First-principles data

Rh₃Pt₄ (space group Immm), at 4 gigapascals; r2SCAN meta-GGA; first-shell Rh bond distance (max.): 2.783 Å; dilatation ΔV/V: -1.389 %